When an O atom (bonded to 2 In and 2 Ga; 2.66 Å from the defect) at an O vacancy holding one H (charge +1; as H on metal; the missing O was bonded to 2 In and 2 Ga; nearest metals Ga at 1.8 Å, In at 2.1 Å, Ga at 2.3 Å, In at 2.5 Å and In at 3.6 Å) in amorphous InGaZnO4 quenched at 270 K/ps is calculated with DFT-r2SCAN (remark: not checked against measurements; a learned potential made the glass; without the cell's charged background, about 0.2 eV higher per unit of positive charge; with the core hole its sign may differ), the initial-state contribution to the O 1s binding energy shift from the average over O atoms in the defect-free film is 0.65 eV and the initial-state O 1s core-level binding energy shift relative to the same atom in the defect-free structure is 0.36 eV.
We ran RPA+rSE@PBEsol//r²SCAN+rVV10 on HCl adsorbed on an amorphous SiO2 surface with 2.1 –OTMS and 2.1 OH per nm² (molecularly adsorbed at 0.69 per nm²) (remark: not checked against measurements; one small patch, and a learned potential made the glass; the surface is metastable, as it has a lower form) and found that its electronic adsorption energy ΔE_ads, exothermic negative is -0.36 eV.